Calculated properties

Crystal & Space group & System & observed & Method & Result \\
\hline
W$_{3}$MoS$_{6}$Se$_{2}$ & Imm2, #44 & Cl replacing Se (ClSe), 1 in 4 & - & r2SCAN+D3(BJ) & calculated largest eigenvalue gap in the neighborhood of the Fermi level 0.871 eV; calculated electronic gap between occupied and empty levels 0.000 eV \\
(010) La$_{2}$AgCu surface & Pmn2$_{1}$, #31 & 7.5 Å film & - & PBEsol & near-Fermi-level density of states (DOS, window half-width ≈ 0.2 eV) 0.997 states/eV per atom \\
(100) rutile-type silicon dioxide surface & - & 4.2 Å film & SiO2 (phase not stated): mean surface energy 0.287 J/m² (surface free energy in vacuo) & non-SCC DFTB (tight binding) & surface energy 0.93 J m⁻² \\
(10-11) V$_{4}$Pt surface & R-3m, #166 & 3.5 Å film & - & PBEsol & surface energy 2.68 J m⁻² \\